DFT results

orthorhombic CuIr₂La₂ (#71)
functional: DFT-r2SCAN
reflectance (450 nm): 48 %
reflectance (550 nm): 47 %
reflectance (633 nm): 50 %
reflectance (650 nm): 50 %

tetragonal CuNiHf (#107)
functional: DFT-r2SCAN
reflectance (450 nm): 45 %
reflectance (550 nm): 48 %
reflectance (633 nm): 44 %
reflectance (650 nm): 43 %

tetragonal Zr₃Te₂ (#139)
functional: r2SCAN+rVV10
reflectance (450 nm): 43 %
reflectance (550 nm): 40 %
reflectance (633 nm): 36 %
reflectance (650 nm): 35 %

orthorhombic Al₂Au₃La (#65)
functional: DFT-r2SCAN
reflectance (450 nm): 48 %
reflectance (550 nm): 58 %
reflectance (633 nm): 52 %
reflectance (650 nm): 53 %

cubic Cr₄GaS₈ (#216)
functional: DFT-r2SCAN
reflectance (450 nm): 32 %
reflectance (550 nm): 32 %
reflectance (633 nm): 30 %
reflectance (650 nm): 30 %

tetragonal Al₄Zn₃MgSr₂ (#115)
functional: DFT-r2SCAN
reflectance (450 nm): 56 %
reflectance (550 nm): 56 %
reflectance (633 nm): 59 %
reflectance (650 nm): 58 %

LaY2ScSb4 (P2/m)
functional: r2SCAN+rVV10
reflectance (450 nm): 41 %
reflectance (550 nm): 40 %
reflectance (633 nm): 40 %
reflectance (650 nm): 41 %

monoclinic Ga₄Zn₂Ti₃ (#12)
functional: DFT-r2SCAN
reflectance (450 nm): 43 %
reflectance (550 nm): 43 %
reflectance (633 nm): 45 %
reflectance (650 nm): 46 %

monoclinic Ga₃Au₂Y (#12)
functional: DFT-r2SCAN
reflectance (450 nm): 60 %
reflectance (550 nm): 59 %
reflectance (633 nm): 59 %
reflectance (650 nm): 59 %

orthorhombic Ga₂AuPd₆ (#69)
functional: DFT-r2SCAN
reflectance (450 nm): 51 %
reflectance (550 nm): 57 %
reflectance (633 nm): 62 %
reflectance (650 nm): 63 %

monoclinic Sr₆PS₂Br₃ (#12)
functional: r2SCAN+rVV10
reflectance (450 nm): 11 %
reflectance (550 nm): 5 %
reflectance (633 nm): 1 %
reflectance (650 nm): 1 %

CaYZn4 (Immm)
functional: DFT-r2SCAN
reflectance (450 nm): 51 %
reflectance (550 nm): 67 %
reflectance (633 nm): 71 %
reflectance (650 nm): 73 %

cubic SnZnZr₆ (#200)
functional: DFT-r2SCAN
reflectance (450 nm): 60 %
reflectance (550 nm): 62 %
reflectance (633 nm): 65 %
reflectance (650 nm): 65 %

rhombohedral ZnCu₂Si (#166)
functional: DFT-r2SCAN
reflectance (450 nm): 71 %
reflectance (550 nm): 72 %
reflectance (633 nm): 74 %
reflectance (650 nm): 74 %

Cr3Rh3Ir2 (Immm)
functional: DFT-r2SCAN
reflectance (450 nm): 65 %
reflectance (550 nm): 64 %
reflectance (633 nm): 66 %
reflectance (650 nm): 67 %

monoclinic Nb₂SiTe₄ (#10)
functional: r2SCAN+rVV10
reflectance (450 nm): 40 %
reflectance (550 nm): 42 %
reflectance (633 nm): 42 %
reflectance (650 nm): 41 %

tetragonal In₇Ir₂La (#139)
functional: DFT-r2SCAN
reflectance (450 nm): 48 %
reflectance (550 nm): 54 %
reflectance (633 nm): 62 %
reflectance (650 nm): 62 %

orthorhombic Rh₄La₃Si₄ (#71)
functional: DFT-r2SCAN
reflectance (450 nm): 45 %
reflectance (550 nm): 41 %
reflectance (633 nm): 49 %
reflectance (650 nm): 52 %

orthorhombic Al₅Cu₂Ba (#71)
functional: DFT-r2SCAN
reflectance (450 nm): 64 %
reflectance (550 nm): 63 %
reflectance (633 nm): 61 %
reflectance (650 nm): 61 %

tetragonal InNi₆Mn (#123)
functional: DFT-r2SCAN
reflectance (450 nm): 59 %
reflectance (550 nm): 63 %
reflectance (633 nm): 66 %
reflectance (650 nm): 65 %

V2RuGa (Immm)
functional: DFT-r2SCAN
reflectance (450 nm): 57 %
reflectance (550 nm): 58 %
reflectance (633 nm): 56 %
reflectance (650 nm): 57 %

hexagonal Pb₃AgZr₅ (#193)
functional: DFT-r2SCAN
reflectance (450 nm): 43 %
reflectance (550 nm): 48 %
reflectance (633 nm): 50 %
reflectance (650 nm): 50 %

tetragonal Au₃IrHf₂ (#99)
functional: DFT-r2SCAN
reflectance (450 nm): 49 %
reflectance (550 nm): 47 %
reflectance (633 nm): 44 %
reflectance (650 nm): 44 %

monoclinic Zn₄Au₂La₃ (#12)
functional: DFT-r2SCAN
reflectance (450 nm): 52 %
reflectance (550 nm): 64 %
reflectance (633 nm): 67 %
reflectance (650 nm): 68 %